Calculated properties

free-standing (001) slab of monoclinic (P21/c) ZrO₂ with 5 cation layers, bare surfaces / r2SCAN+rVV10 (remark: not checked against measurements; the k-mesh can miss a band edge) / electron affinity E_vac − E_C (bulk E_C, avg. of both faces) 3.48 eV
free-standing (100) slab of polar orthorhombic (Pca21) HfO₂ with 6 cation layers, polar c axis, bare surfaces / HSE06 on r2SCAN+rVV10 geometries (remark: not checked against measurements; the k-mesh can miss a band edge) / electron affinity E_vac − E_C (bulk E_C, avg. of both faces) 2.64 eV
a free-standing (101) film of 7 cation layers cut from polar orthorhombic (Pca21) Hf0.5Zr0.5O2, polar axis c, Hf and Zr in alternate planes, bare / one-shot HSE06 on r2SCAN+rVV10 orbitals and geometries (remark: not checked against measurements; the k-mesh can miss a band edge) / electron affinity χ of the positively poled surface, referenced to the bulk conduction band minimum 0.69 eV / electron affinity E_vac − E_C (bulk E_C, surface with negative bound polarization charge) 2.61 eV